Computed values

With rev-vdW-DF2, we obtain for an ordered monolayer of the phosphonic acid C6H6F9O3P (R-PO(OH)2 → RPO3H* + ½ H2, R = 1H,1H,2H,2H-perfluorohexyl) on clean gold (111) surface (2.29 molecules per nm², 1 per cell) (remark: this kind of calculation missed its lab check; such changes were mostly too negative; without the herringbone reconstruction) a change in work function on coating of 0.65 eV.
With RPBE//rev-vdW-DF2, we obtain for the reaction RhCl3* → RhCl2* + Cl* on Si-terminated MnP-type RhSi(011) (axes b < a < c) precovered with 12.6 Si per nm² (1.58 nm² cell) (remark: the surface itself rearranges; the layer rearranges into a higher form than its reference, and a lower one may exist; the search may have missed a lower arrangement of the layer; only an estimate, as no saddle converged; the clean surface's value is doubtful) an energy of the transition state less that on the clean surface, both relative to the gas of -1.14 eV.
With r²SCAN+rVV10//rev-vdW-DF2, we obtain for MoCl4 adsorbed on the CH3-precovered Si-terminated Mo3Si(110) surface (7.4 CH3/nm²) (1.35 nm² cell) (remark: the layer has a lower arrangement that the search missed; a rough estimate, and no saddle; the path's top lies elsewhere) an energy to press the molecule through the layer, relative to the gas of 0.23 eV.
With PBEsol on r²SCAN geometries, we obtain for a Cr_Hf center in Hf [P6_3/mmc, no. 194] (remark: not checked against measurements) a solution energy (against bulk Cr) of 1.32 eV.
With harmonic transition-state theory on rev-vdW-DF2, we obtain for the reaction CH3CH2OH* → CH3CHOH* + H* on Mo(110) precovered with 1.7 C6H6 per nm² (1.75 nm² cell) (remark: this method missed its lab check on clean surfaces' barriers; any barrier to entering the layer is left out) a log10 of the reaction probability per collision from the gas (300 °C, if the layer doesn't block it) of -2.0.
With BEEF-vdW on rescaled rev-vdW-DF2 geometries, we obtain for Zn in place of one N atom in the top plane of the N-terminated ε-TaN(10-11) surface (Zn relaxes off the site) (remark: the same calculation in rev-vdW-DF2 missed its lab check on pure metals; metastable, as the impurity lies lower away from the site) a substitution energy (Zn taken from solid Zn, N returned to gaseous NH3 minus 3/2 H2) of 1.82 eV and a segregation energy (from the like site 4.8 Å deep, negative if this site is favored) of -5.46 eV.
Calculations on Cl loss from WO2Cl2* to give WO2Cl* and Cl* on the Si-terminated (112) facet of tetragonal-phase WSi2 already covered by 8.0 Cl adatoms per nm² (1.24 nm² cell) with harmonic transition-state theory on rev-vdW-DF2 (remark: this method missed its lab check on clean surfaces' barriers; the surface itself rearranges; the layer rearranges into a higher form than its reference, and a lower one may exist; an adsorbed state may be short-lived; the layer has a lower arrangement that the search missed; the saddle has no imaginary mode on a rigid slab; may include a further rebuilding of the surface; may be too fast, as any rise to the separated fragments isn't counted) yield a log10 of the forward rate constant in s⁻¹ (200 °C) of 11.0, a log10 of the forward rate constant in s⁻¹ (300 °C) of 11.2 and a log10 of the forward rate constant in s⁻¹ (400 °C) of 11.4.
Calculations on 2H-MoS2 (P63/mmc) with V on 3.12% of the Mo sites (5.8×10²⁰ cm⁻³) (bulk layered crystal, periodic array of neutral dopants, at the undoped r2SCAN+rVV10 lattice, no spin-orbit coupling) with r²SCAN on r²SCAN+rVV10 geometries (remark: not checked against measurements) yield a number of free holes per dopant of 1.